ScInO3 (R-3), biaxially strained by +1% in the (0001) plane | r2SCAN meta-GGA | calculated VBM–CBM gap 3.56 eV